rev-vdW-DF2 run on Cu(hfac)(vtms) adsorbed on Cu(111), hfac: hexafluoroacetylacetonate, vtms: vinyltrimethylsilane, SiC5H12 finished: longest C-F bond length in the adsorbate = 1.36 Å